First-principles data

| compound | system | functional | remark | result |
|---|---|---|---|---|
| amorphous SiO2 with 4.1 OH per nm² | etch step (*O)3Si(OH) + H2O(g) + H2O(g) → (*O)2Si(OH)2 + *OH + H2O(g) (H2O breaking the Si-O back bond, with a second H2O as the proton's relay), at a site where one Si atom starts bonded to O at 1.59, O at 1.61, O at 1.64, O at 1.65 Å, 1.45 nm² cell | ωB97M-V//r2SCAN+rVV10 with a CCSD(T) cluster correction | r2SCAN+rVV10 missed its lab check on barriers; a higher saddle may lie on the way; one patch of a glass that a learned potential made; one site of one small amorphous model; the surface is metastable, as it has a lower form | barrier height measured from the adsorbed state 1.47 eV; energy of the transition state relative to the isolated reactants 0.22 eV; reverse barrier from the adsorbed products 1.84 eV |
| clean Si(001)-(2×1) with rebonded SB steps | reaction NH3(g) → NH2* + H* (dissociative adsorption) at two neighbouring rebonded atoms at a step's foot (bare Si and bare Si), 4.73 nm² cell | RPBE//r2SCAN+rVV10 | r2SCAN+rVV10 missed its lab check on barriers; its electronic state is in doubt; other bonds change too; the steps were kept buckled, though a level form with spins is lower in some methods | ΔE‡ (from the adsorbed state) 0.74 eV; apparent activation energy (TS relative to the separated reactants) -0.41 eV; reverse barrier height E$_{b}$,rev 1.49 eV |
| β-Si$_{3}$N$_{4}$(0001) with NH$_{2}$ and NH coverages of 6.0 and 6.0 nm⁻² | etch step (*N)2(*NH)SiF + HF(g) → (*N)2SiF2···*NH2 (HF adding across the Si-N back bond (to *NH); biaxially strained by -4%), 1.38 nm² cell | RPBE//r2SCAN+rVV10 | r2SCAN+rVV10 missed its lab check on barriers; a lower path may exist | barrier height ΔE‡ above the adsorbed pre-reaction complex 1.67 eV; E(TS) − E(separated reactants) 1.45 eV; back-reaction barrier 0.59 eV |
| amorphous HfO2 with 6.7 OH per nm² | reaction Mo(C6H6)2 → Mo(C6H6)* + C6H6, 1.19 nm² cell | r2SCAN+rVV10 | this method missed its lab check on barriers; a lower path may exist; one patch of a glass that a learned potential made; the saddle covers only part of the step; the saddle may be that of another motion | barrier height measured from the adsorbed state 1.67 eV |
| α-Al$_{2}$O$_{3}$(0001), hydroxylated, 15.3 bridging OH groups/nm² | reaction O-H* + (O)2AlMe* → (O)3Al* + CH4 (later ligand exchange; following O-H* + AlMe3 → O-AlMe2* + CH4 and then O-H* + O-AlMe2* → (O)2AlMe* + CH4; the grafted Al is bonded to one Al, two O and one OH of the surface), 1.37 nm² cell | ωB97M-V//r2SCAN+rVV10 | r2SCAN+rVV10 missed its lab check on barriers | barrier height 2.21 eV |